Simulation summary

crystal & symmetry & system & functional & atomic volume [Å3/atom] \\
\hline
GaAlO3 & Cm & -1% uniaxial strain along [001] & PBEsol & 10.0 \\